Calculated properties

In3Al2As5 (R3m), at 1 GPa / SevenNet-l3i5+D3(BJ) (machine-learned potential) (remark: without LO-TO splitting) / highest phonon wavenumber at q = 0 (without LO–TO splitting): 352 cm-1